Relaxed structures from a DFT study of the reaction Si-C + HCl → Si-Cl + H-C of one molecule with one Si-C bond in amorphous SiOCN with 11% H (modelled as Si40O40N18C10H14)

They can include metastable forms, forms that only their symmetry keeps from distorting, and reference structures, such as a clean host or a free molecule. Many lattices were held, and may come from another functional. Learned potentials proposed many of the starting structures, and made any amorphous part.

A cell of the film with the gas or its products, at a minimum along the reaction's path (10 C, 1 Cl, 15 H, 18 N, 40 O and 40 Si atoms), relaxed in r2SCAN+rVV10:
124
Lattice="11.2097 -0.1051 0.1623 -0.1026 11.5566 -0.0833 0.1609 -0.0828 11.475" pbc="T T T"
O 3.968 5.977 0.034
H 6.166 1.85 0.21
Si 4.36 4.393 0.16
Si 5.091 7.106 0.215
C 6.052 0.77 0.398
O 11.115 1.187 0.512
O 10.208 9.065 0.464
Si 3.39 9.314 0.528
Si 0.474 9.846 0.456
Si 8.184 7.213 0.612
N 1.779 8.738 0.62
C 6.638 6.192 0.749
Si 7.829 0.35 0.967
Si 4.239 0.616 0.996
H 0.2 3.753 1.068
O 4.444 8.243 1.162
O 8.723 1.692 1.333
H 1.609 8.142 1.432
O 3.738 10.665 1.376
Si 10.313 1.692 1.801
N 4.822 4.246 1.872
O 0.435 10.408 2.012
N 11.164 3.155 2.085
O 8.842 7.177 2.064
O 3.937 1.736 2.197
O 7.692 10.96 2.22
Si 6.088 5.367 2.283
N 7.54 4.64 2.85
Si 4.468 3.031 3.097
Si 8.671 5.946 3.096
N 10.43 0.737 3.212
O 10.051 5.201 3.266
O 5.712 6.492 3.445
Si 11.121 4.026 3.517
Si 10.809 10.706 3.498
O 6.787 8.936 3.582
Si 7.824 10.181 3.626
O 5.933 2.661 3.754
H 0.671 7.964 3.9
N 9.461 9.641 3.894
O 8.388 2.097 3.967
Si 7.379 3.358 3.99
H 3.258 4.908 3.988
O 1.057 5.096 3.953
Si 6.587 7.53 4.375
Si 9.831 1.63 4.519
C 3.72 4.099 4.572
C 8.325 6.885 4.583
O 10.754 2.953 4.688
O 0.498 10.923 4.745
H 4.733 4.509 4.756
C 0.174 7.731 4.852
Si 9.585 8.233 4.95
O 7.326 11.057 4.953
H 5.326 11.23 5.059
Cl 4.034 11.329 5.059
Si 0.472 5.937 5.278
N 7.748 4.068 5.503
H 0.664 8.373 5.599
Si 8.58 5.563 5.781
O 5.797 7.831 5.753
N 9.737 0.622 5.89
N 10.233 5.256 6.182
O 3.803 6.242 6.215
Si 8.147 0.219 6.332
Si 3.063 4.774 6.284
Si 11.235 -0.108 6.4
O 1.55 5.411 6.368
O 9.081 8.679 6.449
O 7.328 1.594 6.655
O 0.755 1.293 6.872
Si 4.776 7.321 6.903
Si 7.666 3.165 6.957
O 7.839 6.146 7.065
O 11.201 10.325 7.494
O 8.189 10.835 7.557
O 3.24 3.921 7.689
Si 10.406 4.501 7.718
O 4.183 8.618 7.66
H 3.264 11.427 7.657
H 1.611 7.731 7.803
N 9.09 3.407 7.91
N 6.463 3.91 7.934
Si 8.568 9.267 7.863
O 0.448 3.663 7.982
O 5.437 6.408 8.047
Si 6.802 5.585 8.15
Si 0.519 2.074 8.296
O 7.131 8.753 8.472
N 3.069 10.964 8.538
C 1.636 8.371 8.693
O 10.481 5.742 8.801
Si 3.248 9.297 8.814
Si 0.25 9.588 8.761
O 4.664 2.161 9.03
Si 3.217 2.971 9.048
N 1.966 1.784 9.125
C 9.751 8.72 9.213
Si 6.066 2.919 9.275
O 7.41 1.957 9.44
N 10.319 1.549 9.465
Si 8.924 2.631 9.471
C 7.692 6.208 9.58
Si 9.482 6.75 9.572
H 1.503 7.712 9.564
Si 6.977 7.881 9.826
Si 2.402 0.284 9.887
C 0.693 10.79 10.233
O 5.452 7.748 10.26
O 3.695 9.467 10.399
N 5.928 3.951 10.638
Si 10.593 0.363 10.712
C 3.021 3.664 10.791
N 8.733 3.792 10.766
H 2.333 4.52 10.805
H 6.163 0.258 10.856
Si 7.355 4.909 10.872
Si 9.206 9.445 10.869
H 9.593 4.263 11.051
N 8.976 11.138 11.096
O 3.346 0.719 11.19
O 9.641 6.522 11.209
N 7.813 8.54 11.249
H 2.523 2.834 11.293

A cell of the film after the reaction (10 C, 1 Cl, 15 H, 18 N, 40 O and 40 Si atoms), relaxed in r2SCAN+rVV10:
124
Lattice="11.2097 -0.1051 0.1623 -0.1026 11.5566 -0.0833 0.1609 -0.0828 11.475" pbc="T T T"
O 4.02 6.009 0.028
Si 5.16 7.12 0.244
H 2.546 2.766 0.251
Si 4.415 4.438 0.266
O 11.145 1.249 0.543
O 10.356 9.002 0.453
Si 3.463 9.328 0.528
Si 0.569 9.873 0.465
Si 4.58 0.424 0.609
Si 8.268 7.201 0.65
N 1.864 8.763 0.623
C 6.702 6.214 0.802
Si 7.923 0.213 0.876
H 0.009 3.87 1.156
O 4.509 8.263 1.183
O 8.692 1.628 1.275
O 3.813 10.711 1.315
H 1.681 8.112 1.387
O 4.866 1.683 1.574
Si 10.268 1.714 1.809
N 4.896 4.314 1.932
O 0.481 10.457 2.01
O 8.94 7.178 2.093
N 11.046 3.21 2.154
O 7.72 10.944 2.211
Si 6.163 5.394 2.351
H 2.394 1.996 2.58
Si 4.663 2.801 2.74
N 7.628 4.658 2.894
Si 8.755 5.966 3.145
N 10.409 0.752 3.217
C 3.004 2.364 3.413
O 10.182 5.31 3.374
O 5.747 6.5 3.5
Si 10.831 10.728 3.494
Si 11.145 4.035 3.628
O 6.814 8.949 3.606
Si 7.851 10.199 3.64
O 5.886 2.792 3.84
H 0.635 7.87 3.832
H 2.485 3.179 3.91
N 9.497 9.65 3.887
O 8.36 2.102 3.989
Si 7.384 3.391 4.043
H 3.102 1.539 4.13
O 1.127 5.002 4.175
Si 6.617 7.551 4.406
Si 9.809 1.627 4.538
C 8.348 6.909 4.611
O 0.524 10.954 4.74
O 10.722 2.946 4.755
C 0.195 7.733 4.83
Si 9.619 8.253 4.955
O 7.391 11.067 4.968
Si 0.467 5.971 5.371
H 0.745 8.416 5.493
N 7.755 4.085 5.553
Si 8.577 5.586 5.813
O 5.79 7.836 5.768
N 9.765 0.636 5.924
Cl 3.894 3.939 5.868
N 10.213 5.27 6.213
Si 11.263 -0.106 6.411
Si 8.171 0.219 6.361
O 9.132 8.702 6.456
O 7.348 1.597 6.698
O 1.408 5.642 6.654
O 3.521 6.728 6.669
O 0.824 1.236 6.943
Si 7.665 3.175 7.001
Si 2.923 5.263 7.047
Si 4.866 7.532 7.046
O 7.857 6.196 7.095
O 11.212 10.302 7.485
O 8.238 10.837 7.593
Si 10.404 4.493 7.727
H 1.773 7.944 7.656
H 3.637 0.018 7.814
O 4.492 8.907 7.791
O 0.453 3.631 7.872
Si 8.659 9.274 7.885
N 9.084 3.415 7.955
N 6.477 3.954 7.975
O 5.485 6.457 8.066
Si 6.841 5.616 8.185
Si 0.526 2.085 8.309
O 2.989 4.548 8.517
O 7.237 8.743 8.51
N 3.039 11.065 8.452
C 1.785 8.455 8.623
Si 3.352 9.433 8.822
Si 0.343 9.603 8.753
O 10.53 5.683 8.855
O 4.555 2.396 9.069
N 1.938 1.912 9.236
C 9.864 8.679 9.212
Si 6.034 3.002 9.32
Si 3.113 3.156 9.414
H 1.682 7.683 9.4
N 10.326 1.562 9.485
O 7.365 2.002 9.475
Si 8.912 2.632 9.507
C 7.745 6.202 9.62
Si 9.548 6.718 9.602
Si 2.439 0.358 9.839
Si 7.075 7.886 9.87
C 0.788 10.83 10.233
O 5.548 7.793 10.309
H 6.6 0.253 10.433
O 3.78 9.531 10.404
Si 10.69 0.387 10.729
N 5.945 3.989 10.705
N 8.752 3.783 10.812
Si 7.393 4.915 10.924
Si 9.359 9.388 10.866
O 3.528 0.706 11.026
H 9.621 4.261 11.054
N 9.157 11.068 11.098
C 3.026 3.584 11.206
O 9.706 6.483 11.24
H 2.275 4.371 11.349
N 7.942 8.529 11.272
H 6.356 10.366 11.302
C 6.44 -0.091 11.459

A cell of the film after the gas was taken out (10 C, 14 H, 18 N, 40 O and 40 Si atoms), relaxed in r2SCAN+rVV10:
122
Lattice="11.2097 -0.1051 0.1623 -0.1026 11.5566 -0.0833 0.1609 -0.0828 11.475" pbc="T T T"
O 3.969 5.98 0.033
H 6.166 1.851 0.212
Si 4.361 4.396 0.158
Si 5.093 7.108 0.214
C 6.052 0.77 0.398
O 11.114 1.185 0.514
O 10.208 9.066 0.463
Si 3.389 9.314 0.528
Si 0.473 9.848 0.458
Si 8.186 7.214 0.612
N 1.779 8.739 0.618
C 6.638 6.193 0.748
Si 7.829 0.347 0.967
Si 4.242 0.616 1
H 0.197 3.751 1.068
O 4.444 8.244 1.162
O 8.722 1.69 1.332
H 1.608 8.14 1.428
O 3.737 10.665 1.38
Si 10.312 1.689 1.804
N 4.822 4.246 1.869
O 0.438 10.41 2.013
N 11.165 3.151 2.086
O 8.846 7.174 2.062
O 3.942 1.726 2.215
O 7.695 10.951 2.211
Si 6.09 5.368 2.282
N 7.54 4.64 2.848
Si 4.472 3.037 3.096
Si 8.673 5.945 3.096
N 10.43 0.735 3.214
O 10.052 5.198 3.266
O 5.71 6.488 3.445
Si 11.121 4.024 3.518
Si 10.805 10.703 3.498
O 6.79 8.927 3.57
Si 7.819 10.181 3.627
O 5.933 2.668 3.758
H 0.673 7.963 3.901
N 9.463 9.633 3.885
O 8.392 2.103 3.963
Si 7.382 3.359 3.991
H 3.248 4.902 3.989
O 1.057 5.096 3.953
Si 6.588 7.53 4.371
Si 9.831 1.629 4.522
C 3.718 4.098 4.573
C 8.326 6.883 4.582
O 10.758 2.95 4.689
O 0.493 10.921 4.747
H 4.729 4.515 4.753
C 0.174 7.729 4.852
Si 9.584 8.233 4.946
O 7.352 11.053 4.944
Si 0.471 5.936 5.278
N 7.749 4.068 5.504
H 0.661 8.371 5.601
O 5.795 7.828 5.749
Si 8.58 5.564 5.781
N 9.737 0.631 5.898
N 10.233 5.255 6.182
O 3.802 6.242 6.216
Si 8.139 0.214 6.322
Si 3.062 4.776 6.285
Si 11.23 -0.107 6.401
O 1.55 5.411 6.368
O 9.084 8.677 6.448
O 7.329 1.594 6.656
O 0.762 1.288 6.874
Si 4.778 7.321 6.902
Si 7.668 3.163 6.956
O 7.837 6.147 7.064
O 11.203 10.325 7.495
O 8.19 10.835 7.555
O 3.239 3.92 7.689
Si 10.406 4.501 7.718
O 4.18 8.623 7.652
H 3.244 11.441 7.666
H 1.611 7.729 7.807
N 9.089 3.409 7.912
N 6.462 3.91 7.933
Si 8.568 9.27 7.859
O 0.449 3.661 7.98
O 5.437 6.41 8.049
Si 6.802 5.586 8.149
Si 0.519 2.073 8.296
O 7.131 8.752 8.47
N 3.072 10.966 8.543
C 1.636 8.371 8.695
O 10.482 5.742 8.801
Si 3.248 9.296 8.815
Si 0.248 9.588 8.761
O 4.664 2.163 9.03
N 1.967 1.784 9.127
Si 3.216 2.973 9.05
C 9.75 8.72 9.211
Si 6.067 2.92 9.275
O 7.409 1.959 9.442
N 10.319 1.55 9.466
Si 8.924 2.632 9.472
C 7.692 6.208 9.579
Si 9.482 6.751 9.569
H 1.503 7.715 9.568
Si 6.979 7.882 9.825
Si 2.4 0.286 9.894
C 0.692 10.79 10.234
O 5.453 7.75 10.26
O 3.696 9.471 10.399
N 5.928 3.953 10.637
Si 10.591 0.363 10.713
C 3.02 3.667 10.792
N 8.733 3.792 10.768
H 2.333 4.523 10.806
H 6.161 0.26 10.856
Si 7.356 4.91 10.872
Si 9.206 9.445 10.867
H 9.592 4.263 11.052
N 8.975 11.138 11.092
O 3.345 0.721 11.196
O 9.641 6.523 11.207
N 7.813 8.54 11.248
H 2.522 2.837 11.295

A cell of the film with the gas or its products, at a minimum along the reaction's path (10 C, 1 Cl, 15 H, 18 N, 40 O and 40 Si atoms), relaxed in r2SCAN+rVV10:
124
Lattice="11.8071 -0.0246 -0.1788 -0.0242 11.4162 0.0065 -0.1796 0.0069 11.4107" pbc="T T T"
Si 5.192 6.187 -0.052
O 5.871 7.699 -0.08
Si 10.017 10.11 -0.119
C 0.712 0.775 0.033
C 2.223 3.463 0.032
Si 7.68 4.745 0.327
C 3.297 6.56 0.333
Si 8.99 7.536 0.274
Si 10.753 3.911 0.45
H 3.809 10.573 0.524
N 1.51 9.32 0.626
C 4.253 9.585 0.62
O 3.996 1.267 0.747
N 6.082 5.073 1.037
Si 1.256 2.314 1.087
Si 2.93 8.394 1.09
Si 2.617 5.089 1.303
H 5.108 9.629 1.306
C 9.162 4.302 1.362
N 10.822 10.001 1.398
Si 0.664 10.65 1.354
O 11.731 3.061 1.488
H 9.02 3.355 1.9
N 9.155 7.678 1.967
H 9.271 5.093 2.117
Si 3.847 1.642 2.312
O 2.288 2.196 2.38
Si 5.373 4.242 2.407
O 3.834 4.754 2.364
H 0.297 5.388 2.357
O 5.122 2.611 2.536
H 8.301 7.824 2.505
Si 10.434 8.718 2.486
C 1.34 5.516 2.642
O 2.699 8.07 2.683
O 1.255 11.071 2.82
O 0.002 7.932 2.89
Si 1.405 7.246 3.287
O 3.782 0.422 3.373
H 1.544 4.785 3.435
H 4.383 8.035 3.476
H 8.36 1.749 3.599
N 6.339 4.426 3.783
Cl 5.652 7.957 3.763
O 9.871 9.238 3.921
H 9.254 3.212 4.011
H 6.591 5.385 4.023
Si 2.326 0.031 4.054
C 8.576 2.45 4.42
H 1.643 2.282 4.561
O 10.334 0.25 4.868
O 1.558 7.538 4.887
O 2.542 10.052 4.872
Si 7.025 3.347 4.955
C 1.665 1.374 5.179
Si 10.408 10.081 5.181
H 0.607 1.118 5.317
Si 1.572 8.998 5.618
Si 9.519 1.446 5.652
O 5.995 2.294 5.67
H 8.813 7.553 5.685
O 0.104 9.66 5.671
O 7.494 4.396 6.071
H 0.707 6.313 6.146
N 8.066 7.08 6.184
O 10.652 2.228 6.536
O 9.468 9.738 6.457
O 9.938 5.039 6.603
O 8.466 0.7 6.652
Si 8.391 5.494 6.785
Si 2.306 1.918 6.862
N 0.732 5.663 6.922
N 6.791 9.752 6.926
O 3.867 1.547 7.005
O 2.349 3.543 7.036
Si 5.42 1.944 7.149
O 5.562 7.33 7.123
Si 7.016 8.046 7.143
O 2.035 8.696 7.111
O 3.55 5.877 7.235
Si 8.291 10.6 7.191
Si 2.188 5.064 7.56
Si 11.185 5.147 7.635
O 4.03 10.273 7.74
O 6.037 0.629 7.87
Si 11.48 2.116 7.937
Si 5.609 10.49 8.029
N 1.185 1.306 8.086
O 5.784 3.187 8.12
Si 4.571 6.677 8.235
O 7.965 5.356 8.339
Si 2.844 9.329 8.349
N -0.061 3.739 8.705
O 10.652 6.223 8.757
N 7.552 7.895 8.797
O 8.453 10.49 8.805
O 10.636 1.152 8.938
N 2.071 5.286 9.285
C 3.662 7.971 9.268
Si 7.285 6.349 9.43
N 1.739 10.197 9.382
Si 1.604 0.49 9.61
Si 5.814 3.883 9.574
C 5.494 5.7 9.556
N 5.929 9.895 9.636
Si 7.593 9.373 9.651
O 3.054 1.211 9.811
Si 2.406 6.808 10.05
Si 0.967 4.239 10.1
N 0.851 7.559 10.078
Si 11.28 6.548 10.218
O 11.02 9.78 10.171
Si 0.738 9.221 10.422
O 4.699 3.139 10.474
O 7.189 3.721 10.485
Si 4.838 8.876 10.515
Si 10.609 1.235 10.56
O 10.139 2.757 10.819
Si 3.438 2.305 10.938
N 11.605 5.036 10.97
N 7.971 6.241 10.996
O 9.448 0.256 11.105
N 8.445 9.133 11.102
O 10.372 7.365 11.251

A cell of the film after the reaction (10 C, 1 Cl, 15 H, 18 N, 40 O and 40 Si atoms), relaxed in r2SCAN+rVV10:
124
Lattice="11.8071 -0.0246 -0.1788 -0.0242 11.4162 0.0065 -0.1796 0.0069 11.4107" pbc="T T T"
O 10.566 7.334 -0.083
Si 10.012 10.1 -0.077
C 2.215 3.428 0.015
O 5.833 7.597 -0.032
C 0.597 0.869 0.064
Si 7.742 4.671 0.342
C 3.517 6.151 0.277
Si 8.995 7.495 0.291
C 4.298 9.806 0.321
Si 10.733 3.928 0.475
O 3.932 1.277 0.827
H 5.199 10.174 0.825
N 1.63 9.824 0.884
H 3.61 6.953 1.01
Si 1.215 2.348 1.085
N 6.174 4.967 1.071
Si 2.692 4.896 1.331
C 9.188 4.314 1.421
O 11.697 3.07 1.505
N 10.736 10.051 1.486
Si 0.483 10.908 1.499
Si 3.121 9.283 1.617
H 9.068 3.379 1.982
N 9.104 7.67 1.985
H 9.262 5.138 2.143
O 2.543 7.894 2.229
H 0.361 5.265 2.343
Si 3.79 1.711 2.384
O 2.251 2.331 2.384
Si 5.455 4.15 2.446
O 3.9 4.627 2.433
H 8.239 7.865 2.487
Si 10.386 8.704 2.52
O 5.181 2.524 2.586
C 1.394 5.448 2.63
O -0.059 7.883 2.903
O 0.978 11.395 2.986
Si 1.405 7.224 3.152
Cl 4.489 9.471 3.224
O 3.573 0.622 3.547
H 1.589 4.773 3.474
H 8.359 1.554 3.615
N 6.429 4.343 3.818
H 9.284 3.022 3.944
O 9.793 9.222 3.941
H 6.762 5.285 4.022
Si 2.091 0.295 4.2
C 8.609 2.285 4.398
H 1.905 2.608 4.72
O 1.747 7.64 4.711
O 10.456 0.144 5.016
Si 7.1 3.232 4.973
O 2.229 10.31 5.016
Si 10.384 9.954 5.246
H 0.523 1.747 5.34
C 1.613 1.712 5.285
H 8.764 7.454 5.61
Si 1.543 8.981 5.619
Si 9.557 1.354 5.681
O 6.025 2.228 5.693
O -0.022 9.309 5.759
O 7.676 4.242 6.082
H 0.822 6.213 6.071
N 8.032 6.983 6.135
O 9.408 9.631 6.487
O 10.613 2.235 6.567
O 10.052 5.149 6.616
O 8.467 0.632 6.656
Si 8.469 5.434 6.772
N 0.835 5.595 6.873
N 6.783 9.678 6.912
O 3.859 1.469 6.998
Si 2.312 1.944 6.992
Si 7.045 7.977 7.133
O 2.059 8.659 7.104
Si 5.422 1.853 7.156
O 5.578 7.298 7.153
Si 8.264 10.541 7.197
O 3.611 5.827 7.271
O 2.487 3.51 7.374
Si 2.243 5.072 7.646
Si 11.287 5.213 7.658
O 4.02 10.203 7.785
O 6.031 0.531 7.871
Si 11.447 2.132 7.967
Si 5.607 10.389 8.029
N 1.142 1.276 8.142
O 5.813 3.077 8.143
O 8.105 5.277 8.341
Si 4.617 6.619 8.271
Si 2.826 9.266 8.392
N -0.062 3.759 8.72
O 10.913 6.357 8.787
N 7.639 7.812 8.77
O 8.46 10.442 8.804
O 10.567 1.197 8.959
N 1.991 5.378 9.332
C 3.67 7.89 9.294
Si 7.381 6.262 9.406
C 5.603 5.613 9.526
N 1.769 10.16 9.478
Si 5.86 3.789 9.584
Si 7.636 9.292 9.63
N 5.969 9.753 9.601
Si 1.565 0.466 9.658
O 3.03 1.169 9.861
Si 0.956 4.25 10.121
Si 2.479 6.788 10.201
Si 11.389 6.593 10.334
O 11.121 9.757 10.347
O 4.712 3.087 10.495
O 7.234 3.641 10.503
N 0.998 7.616 10.525
Si 4.864 8.75 10.483
Si 10.522 1.286 10.577
Si 0.88 9.311 10.714
O 10.029 2.795 10.855
Si 3.427 2.277 10.969
N 11.598 5.022 10.999
N 8.008 6.181 10.999
O 9.409 0.234 11.093
N 8.471 9.085 11.091
H 3.663 10.667 11.233
Si 5.137 6.015 11.326

A cell of the film after the gas was taken out (10 C, 14 H, 18 N, 40 O and 40 Si atoms), relaxed in r2SCAN+rVV10:
122
Lattice="11.8071 -0.0246 -0.1788 -0.0242 11.4162 0.0065 -0.1796 0.0069 11.4107" pbc="T T T"
Si 5.187 6.186 -0.055
O 5.872 7.697 -0.076
Si 10.019 10.11 -0.119
C 0.711 0.776 0.031
C 2.221 3.462 0.03
Si 7.683 4.746 0.324
C 3.3 6.558 0.336
Si 8.991 7.537 0.272
Si 10.753 3.911 0.449
H 3.815 10.572 0.536
N 1.517 9.33 0.625
C 4.257 9.583 0.628
O 3.998 1.271 0.747
N 6.085 5.077 1.038
Si 1.254 2.314 1.085
Si 2.933 8.395 1.113
Si 2.617 5.088 1.306
H 5.113 9.63 1.314
C 9.162 4.303 1.36
N 10.822 9.999 1.398
Si 0.665 10.65 1.354
O 11.729 3.059 1.486
H 9.019 3.357 1.899
N 9.154 7.678 1.965
H 9.274 5.094 2.114
Si 3.843 1.639 2.313
O 2.286 2.196 2.379
Si 5.376 4.23 2.399
O 3.838 4.74 2.357
H 0.301 5.378 2.366
O 5.125 2.602 2.544
H 8.309 7.823 2.513
Si 10.44 8.714 2.485
C 1.344 5.509 2.648
O 2.683 8.068 2.685
O 1.247 11.076 2.822
O -0.003 7.916 2.886
Si 1.411 7.244 3.288
O 3.776 0.42 3.374
H 1.552 4.777 3.439
H 8.363 1.747 3.599
N 6.352 4.42 3.768
O 9.875 9.235 3.92
H 9.257 3.209 4.011
H 6.67 5.366 3.976
Si 2.319 0.032 4.057
C 8.579 2.448 4.42
H 1.641 2.289 4.56
O 10.333 0.247 4.871
O 1.537 7.536 4.892
O 2.529 10.059 4.883
Si 7.028 3.343 4.952
C 1.662 1.381 5.178
Si 10.408 10.076 5.183
H 0.604 1.126 5.317
Si 1.567 8.993 5.62
Si 9.521 1.443 5.652
O 5.993 2.298 5.667
H 8.821 7.562 5.707
O 0.099 9.656 5.689
O 7.495 4.4 6.062
H 0.708 6.314 6.144
N 8.056 7.083 6.173
O 10.65 2.229 6.537
O 9.458 9.734 6.452
O 8.463 0.7 6.65
O 9.937 5.047 6.602
Si 8.389 5.497 6.781
Si 2.304 1.921 6.861
N 0.731 5.664 6.922
N 6.784 9.752 6.923
O 3.865 1.548 7.002
O 2.35 3.545 7.039
Si 5.417 1.946 7.147
O 5.559 7.33 7.112
Si 7.013 8.047 7.144
O 2.039 8.689 7.112
O 3.548 5.879 7.236
Si 8.286 10.6 7.189
Si 2.186 5.067 7.561
Si 11.184 5.151 7.635
O 4.027 10.276 7.742
O 6.036 0.63 7.867
Si 11.479 2.118 7.938
Si 5.606 10.492 8.031
N 1.185 1.309 8.087
O 5.784 3.188 8.119
Si 4.569 6.68 8.233
O 7.962 5.358 8.335
Si 2.842 9.329 8.35
N -0.063 3.742 8.704
O 10.651 6.227 8.758
N 7.549 7.896 8.796
O 8.448 10.491 8.802
O 10.634 1.154 8.937
N 2.069 5.288 9.286
C 3.664 7.973 9.27
Si 7.284 6.349 9.428
N 1.738 10.199 9.38
Si 1.604 0.491 9.61
Si 5.812 3.884 9.572
C 5.494 5.702 9.553
N 5.928 9.895 9.638
Si 7.592 9.375 9.651
O 3.055 1.21 9.811
Si 0.966 4.24 10.1
Si 2.407 6.81 10.055
N 0.852 7.561 10.081
Si 11.282 6.55 10.218
O 11.021 9.779 10.171
Si 0.741 9.224 10.425
O 4.697 3.143 10.474
O 7.188 3.723 10.483
Si 4.837 8.876 10.52
Si 10.608 1.236 10.56
O 10.135 2.757 10.818
Si 3.436 2.306 10.938
N 11.604 5.037 10.969
N 7.973 6.242 10.993
O 9.448 0.256 11.104
N 8.445 9.134 11.101
O 10.372 7.366 11.251

A cell of the film with the gas or its products, at a minimum along the reaction's path (10 C, 1 Cl, 15 H, 18 N, 40 O and 40 Si atoms), relaxed in r2SCAN+rVV10:
124
Lattice="11.2097 -0.1051 0.1623 -0.1026 11.5566 -0.0833 0.1609 -0.0828 11.475" pbc="T T T"
H 2.539 2.721 0.154
Si 4.398 4.398 0.155
Si 5.151 7.079 0.153
O 10.355 8.945 0.344
O 11.138 1.217 0.442
Si 3.459 9.287 0.433
Si 0.561 9.829 0.365
Si 4.586 0.367 0.481
N 1.861 8.727 0.537
Si 8.262 7.155 0.553
C 6.693 6.169 0.706
Si 7.92 0.167 0.775
H 0.036 3.818 1.075
O 4.505 8.224 1.092
O 8.686 1.583 1.178
O 3.822 10.672 1.211
H 1.68 8.088 1.311
O 4.914 1.636 1.439
Si 10.266 1.674 1.714
N 4.889 4.266 1.83
O 0.457 10.411 1.907
O 8.938 7.125 1.994
N 11.04 3.167 2.072
O 7.697 10.906 2.113
Si 6.16 5.354 2.253
Si 4.728 2.743 2.587
N 7.617 4.609 2.797
N 10.395 0.708 3.12
Si 8.753 5.917 3.05
Cl 2.877 2.236 3.282
O 10.178 5.261 3.287
O 5.729 6.448 3.405
Si 10.812 10.682 3.394
Si 11.15 3.991 3.55
O 6.794 8.903 3.503
Si 7.83 10.156 3.541
O 5.87 2.742 3.745
H 0.598 7.811 3.718
N 9.474 9.607 3.785
O 8.343 2.052 3.897
Si 7.38 3.346 3.951
O 1.117 4.96 4.116
Si 6.6 7.508 4.309
Si 9.797 1.579 4.443
C 8.33 6.864 4.509
O 0.505 10.903 4.639
O 10.705 2.899 4.668
H 3.652 4.378 4.749
C 0.171 7.694 4.724
Si 9.599 8.212 4.854
O 7.372 11.022 4.871
Si 0.446 5.944 5.297
H 0.732 8.386 5.368
N 7.733 4.042 5.458
Si 8.555 5.548 5.718
O 5.778 7.79 5.672
N 9.751 0.586 5.827
H 3.191 3.013 5.791
C 3.673 3.993 5.769
H 4.713 3.864 6.089
N 10.185 5.23 6.118
Si 11.148 11.399 6.227
Si 8.156 0.172 6.263
O 9.11 8.66 6.354
O 3.51 6.665 6.535
O 7.338 1.553 6.6
O 1.357 5.662 6.607
O 0.814 1.185 6.84
Si 7.658 3.13 6.908
Si 2.89 5.183 6.895
Si 4.833 7.474 6.938
O 7.824 6.159 6.991
O 11.2 10.253 7.386
O 8.222 10.794 7.498
Si 10.397 4.453 7.626
H 1.761 7.875 7.578
H 3.632 -0.043 7.711
O 4.471 8.85 7.689
O 0.442 3.579 7.754
Si 8.644 9.229 7.787
N 9.071 3.377 7.861
N 6.456 3.909 7.867
O 5.46 6.412 7.972
Si 6.817 5.576 8.085
Si 0.515 2.037 8.206
O 2.979 4.493 8.401
O 7.223 8.701 8.416
N 3.027 11.012 8.351
C 1.771 8.404 8.536
Si 3.339 9.38 8.725
Si 0.333 9.554 8.654
O 10.517 5.629 8.767
O 4.542 2.35 8.964
N 1.927 1.865 9.132
C 9.851 8.632 9.11
Si 6.018 2.958 9.218
Si 3.097 3.119 9.302
H 1.665 7.642 9.322
N 10.315 1.517 9.385
O 7.352 1.964 9.375
Si 8.902 2.589 9.411
C 7.731 6.156 9.518
Si 9.536 6.671 9.502
Si 2.432 0.314 9.733
Si 7.064 7.841 9.772
C 0.782 10.786 10.135
O 5.538 7.747 10.216
H 6.612 0.18 10.311
O 3.773 9.485 10.307
Si 10.687 0.345 10.632
N 5.931 3.949 10.602
N 8.739 3.737 10.718
Si 7.383 4.871 10.823
Si 9.354 9.339 10.766
O 3.531 0.662 10.915
H 9.607 4.209 10.97
N 9.159 11.019 11.006
C 3.014 3.536 11.101
O 9.692 6.433 11.14
H 2.261 4.321 11.247
N 7.935 8.482 11.175
H 6.365 10.306 11.201
C 6.344 11.407 11.258
O 4.168 5.887 11.422
